RPBE//rev-vdW-DF2 predicts that OH_ads on iridium (100) (remark: the same calculation in rev-vdW-DF2 missed its lab check) has a formation energy relative to H$_2$O(g) and H$_2$(g) of 0.09 eV. r²SCAN molecular dynamics gives the recoil ejection of CuCl from the surface of copper (100) (clean starting surface, added chlorine coverage 7.9 nm⁻²) (kick along the outward normal to the group CuCl as a whole with ligands that it shared with its neighbours, which has 8 Cu-Cu, 1 Cu-Cl and 3 Cl-Cu bonds to the surface and whose Cu lies 1.66 Å below the highest atom, 1.01 nm² cell at 0 K, one trajectory after a recoil of 6.533 eV) a potential energy gain after 129.41 fs of 3.26 eV, a potential energy gain after 154.88 fs of 3.54 eV, a potential energy gain after 179.69 fs of 3.61 eV, a potential energy gain after 212.71 fs of 4.37 eV and a potential energy gain after 257.17 fs of 4.63 eV. r²SCAN-D4/SMD//B3LYP-D4 predicts that the reaction of HBr with GeH$_2$(OH)–SeGeH$_3$ (model compound for GeSe) that cleaves the Ge–Se linkage in aqueous solution (3 further explicit waters, etchant at 1 mol/L, its parts already together, direct path with no adduct) (remark: this method missed its lab check) has a Gibbs free energy of association of the separated reactants into the reactant complex at 25 °C of 9.5 kJ mol⁻¹ and a Gibbs free energy of the product complex relative to the separated reactants at 25 °C of 48.0 kJ mol⁻¹. r²SCAN-D4//ωB97X-D3(BJ) predicts that the dissociation of gaseous Cr(CO)$_5$(NH$_3$) into Cr(CO)$_4$(NH$_3$) and CO (remark: not checked against measurements) has a bond dissociation energy at 0 K of 1.72 eV. r2SCAN predicts that interstitial gold diffusion in zirconium carbide [Fm$\bar{3}$m] (remark: not checked against measurements) has an activation energy for migration in three dimensions of 3.22 eV, a formation energy of the highest transition state for Au migration, referenced to bulk Au of 9.72 eV, a true interstitial energy above the ground-state configuration on a host lattice site of 2.60 eV and a diffusion barrier between interstitial sites, excluding paths that rest on a host atom's site of 0.62 eV. r2SCAN predicts that a Be$_{\mathrm{i}}$ center in boron nitride [F$\bar{4}$3m] (in the lowest form on its migration path) (remark: not checked against measurements) has a one third of the trace of the isotropic elastic dipole tensor, Tr(P)/3, in the +2 charge state with the Fermi energy at the valence-band edge (positive if the defect expands the lattice) of 16.5 eV. DD-r²SCAN gives Ir on Ga's site in β-Ga2O3 [C2/m] (on the Ga site with 6 O neighbours at a mean 2.00 Å, net spin 1 μB at charge +1 and 0 μB at charge 0) an ε(+1/0) − E$_v$ of 2.94 eV and an E$_c$ − ε(+1/0) of 2.60 eV. In experiments on Ga2O3 (C2/m), the defect level below the conduction band is 2.25 eV (single crystal, for Ir, deep donor, Ir3+/Ir4+, Ga(II) site, optical threshold, photoinduced IR absorption). RPBE//rev-vdW-DF2 gives the reaction CH3CH2I* → CH3CHI* + H* on Rh(111) precovered with 5.0 I per nm² (1.01 nm² cell) (remark: not checked against measurements) a reaction energy relative to isolated adsorbed species, without coadsorbate interactions of 0.90 eV. r2SCAN gives a Ni$_{\mathrm{Si}}$ center in hafnon (hafnium silicate) a nearest-neighbour Ni–O distance, charge state -1 of 1.79 angstrom, a displacement of Ni from the lattice site in charge state -1 of 0.00 angstrom, a nearest-neighbour Ni–O distance, charge state -2 of 1.84 angstrom, a displacement of Ni from the lattice site in charge state -2 of 0.10 angstrom, a nearest-neighbour Ni–O distance, charge state -3 of 1.88 angstrom and a displacement of Ni from the lattice site in charge state -3 of 0.04 angstrom. rev-vdW-DF2 predicts that an ordered monolayer of the thiol C6HF5S (R-SH → RS* + ½ H2, R = pentafluorophenyl) on bare (110) surface of NiAl (3.46 molecules per nm², 2 per cell) (remark: this kind of calculation missed its lab check; such tilts were far too large) has an average inclination of the tails to the substrate normal of 38.5 deg. r²SCAN with a full core hole predicts that an O atom (neighbours Zn at 2.00 Å (which has 4 O), Zn at 2.00 Å (4 O), Zn at 2.09 Å (4 O), In at 2.16 Å (5 O); 3.21 Å from the defect) at an O vacancy (charge 0; the missing O was bonded to 2 In and 2 Zn; nearest metals In at 1.5 Å, In at 2.0 Å, Zn at 2.5 Å, Zn at 2.9 Å and Zn at 3.0 Å) in amorphous indium zinc oxide with an atomic In:Zn ratio of 1:3 (1 eV broadening, energy scale calibrated to ZnO's measured peak) (remark: not checked against measurements; a learned potential made the glass; includes a lasting rearrangement of the glass) has a maximum cross-section σ$_{max}$ of the 1st of 2 O K-edge absorption peaks of 1.14 Mb and a σ$_{abs}$ at O K-edge peak 2 of 2 of 0.45 Mb. RPBE//rev-vdW-DF2 predicts that the reaction Ni(dmap)* + H* → Ni* + Hdmap* on Al-terminated Ni2Al3(10-11) (Hdmap: 1-dimethylamino-2-propanol, dmap: 1-dimethylamino-2-propoxide) (remark: the saddle is only one stage's, and another may be higher; DFT didn't follow the whole path) has a reaction barrier referenced to the separately adsorbed reactants of 2.17 eV. ωB97X-D3(BJ) gives the exchange reaction Al(CH$_3$)$_2$Cl(g) + SiH(CH$_3$)$_3$(g) → AlH(CH$_3$)Cl(g) + Si(CH$_3$)$_4$(g) a molar activation entropy from infinitely separated reactants along the singlet reaction path at 1 bar and 298 K of -187.8 J/(mol K) and a ΔZPVE from the separated reactants to the singlet TS of 9.4 kJ mol⁻¹. r²SCAN+rVV10 predicts that the reaction Al-O + HCl → Al-Cl + H-O of one molecule with one Al-O bond in Al$_3$O$_3$N (amorphous) (at one 1.7 Å bond picked for a low product, with the attacked Al bonded to 4 O, and the leaving O to 2 Al at an angle of 166° to the bond, in the product) (remark: a learned potential made the glass; other bonds change too; the molecule falls apart with no barrier; the attacked bond doesn't fully break) has an Al–O distance (attacked atom to leaving atom) of 1.89 angstrom, an Al–Cl distance (attacked atom to the molecule's Cl) of 2.65 angstrom, a distance d(Cl–H) between the molecule's Cl and the H being transferred of 3.65 angstrom and a separation between the departing oxygen and the hydrogen being transferred of 0.98 angstrom. HSE06 predicts that Ti on Be's site next to a vacancy of Be in wurtzite BeO [P63mc] (in the lowest form on its migration path) (remark: a rival form or path lies close; not checked against measurements) has a lowest principal elastic dipole moment at charge 0 (positive sign: defect expands the lattice) of 3.9 eV, a median of the three elastic dipole tensor eigenvalues for the defect with charge 0 (positive when the crystal tends to expand) of 13.9 eV and an elastic dipole tensor, max. principal value (q = 0, > 0 for expansion) of 18.4 eV. PBEsol gives magnesium-doped ZnS, rocksalt phase, doping level 25% of cation sites (stress-free, one quasi-random Zn36Mg12S48 cell) (remark: the same calculation in HSE06 missed its lab check) a calculated band gap E$_g$ (counting any defect levels) of 1.1 eV. r2SCAN predicts that interstitial H in non-crystalline In-Ti oxide of metal ratio In:Ti = 5:1 (charge 0, with H bonded to In at 2.05 Å, In at 2.29 Å, and 1.92 Å from the nearest O) (remark: a learned potential made the glass) has a Bader charge of the hydrogen atom of -0.13 e. r2SCAN predicts that ZnTe (F-43m) with In on 6.25% of the Zn sites (1.1×10²¹ cm⁻³) (periodic array of neutral dopants, at the undoped r2SCAN+rVV10 lattice, no spin-orbit coupling) (remark: not checked against measurements; its carriers are neither clearly free nor bound) has a height of the L valley above the bottom of the conduction band in the pure host of 0.355 eV. HSE06 gives the (C$_{\mathrm{O}}$ + Sn$_{\mathrm{Hf}}$) complex in monoclinic hafnium oxide (on the O site with 3 Hf neighbours at a mean 2.08 Å, net spin 1 μB at charge +3 and 0 μB at charge +2) (remark: it has rearranged away from the named sites; one charge is never the lowest (negative U); such energies were too low in their lab check) an E$_{em}$^vert (e⁻ capture, initial q = +3) of 2.17 eV and a vertical photoionization energy for electron emission from charge state +2 of 4.77 eV. RPBE//rev-vdW-DF2 predicts that NbBr$_5$/Si-terminated NbSi$_2$(10$\bar{1}$2) with an I precoverage of 5.2 nm⁻² (1.53 nm² cell) (remark: the same calculation in rev-vdW-DF2 missed its lab check on clean surfaces; an adsorbed state may be short-lived; it may split as it lands; it binds differently on the clean surface) has a change in E$_{ads}$ with respect to the pristine surface (positive = less strongly bound) of 1.32 eV. r2SCAN predicts that an O atom (bonded to 2 Ga and 1 Zn; 3.05 Å from the defect) at interstitial H (charge -1; as a hydroxyl; nearest metals Zn at 2.3 Å, Ga at 2.3 Å, In at 2.5 Å, Ga at 2.8 Å and Ga at 3.0 Å) in amorphous mixed oxide of indium, gallium and zinc in the atomic proportions 1:4:1 (remark: not checked against measurements; a learned potential made the glass; metals trap two of the electrons, and in HSE06 such forms are almost never as stable as charge +1; without the cell's charged background, about 0.2 eV higher per unit of positive charge; with the core hole its sign may differ) has an initial-state ΔBE(O 1s) vs. the O mean in the defect-free film of 0.01 eV and an initial-state oxygen 1s core-electron binding energy minus that of the same atom without the defect of 0.17 eV. r²SCAN+rVV10 predicts that a surface O atom (bonded to H and 2 Al, and to Ga of the adsorbate; donating 2 H bonds to O; level with the adsorbate-free surface's top heavy atom; one of 3 alike) beside the adsorbed product of the step O-H* + Ga2Cl6 → O-Ga2Cl5* + HCl on hydroxylated α-Al$_2$O$_3$(0001) termination with 15.3 μ-OH/nm² (coverage 0.73 per nm²) (remark: the product may have lower forms) has a r(O-H) of 0.99 angstrom, a shortest O-Al bond distance of 1.89 angstrom, a max. O-Al bond distance of 2.02 angstrom, an O–Ga(ads) bond length of 2.02 angstrom and a H-to-acceptor separation in the shortest hydrogen bond donated to oxygen of 2.04 angstrom. r²SCAN molecular dynamics predicts that the recoil ejection of Cl from the surface of initially bare TiN(111), ending in Ti, then modified (N replaced by 3 Cl: 3.2 per nm²) (kick along the outward normal to the Cl atom, which has 3 Cl-Ti bonds to the surface and is outermost, 0.93 nm² cell at 0 K, one trajectory after a recoil of 5.047 eV) has a potential energy gain after 107.48 fs of 3.85 eV. r2SCAN predicts that a Zn atom (bonded to 4 O; 3.44 Å from the defect) at an O vacancy holding one H (charge -1; as H on metal; the missing O was bonded to 3 In; nearest metals In at 2.1 Å, In at 2.2 Å, In at 2.3 Å, Zn at 3.1 Å and Zn at 3.2 Å) in amorphous indium zinc oxide with an atomic In:Zn ratio of 1:1 (remark: not checked against measurements; a learned potential made the glass; it may ionize in a larger cell; metals trap two of the electrons, and in HSE06 such forms are almost never as stable as charge +1; without the cell's charged background, about 0.2 eV higher per unit of positive charge; with the core hole its sign may differ) has an initial-state ΔBE(Zn 1s) vs. the Zn mean in the defect-free film of -0.07 eV and an initial-state zinc 1s core-electron binding energy minus that of the same atom without the defect of -0.12 eV.